Ir (Fm-3m), cleavage through a sheet of Pb on Ir sites in the (111) plane, 3.91 Pb per nm² or 1 per 4 primitive cells of the plane, neutral cell, cut between atomic planes 2.22 Å apart, with Pb in the crystal before cleaving
functional: r2SCAN meta-GGA
q_Bader(Pb): 0.91 e
shortest lead-iridium distance: 2.718 Å
expansion perpendicular to the sheet: 0.17 Å

one Pb atom on free-standing graphene with a divacancy whose 4 rim atoms are replaced by O, where it lands
functional: r2SCAN+rVV10
net atomic charge of Pb from Bader analysis: 1.22 e
Hirshfeld magnetic moment of Pb: 0.00 Bohr magnetons
total magnetic moment: 0.0 Bohr magnetons
distance of closest approach between Pb and O atoms: 2.17 Å
distance of closest approach between Pb and C atoms: 2.32 Å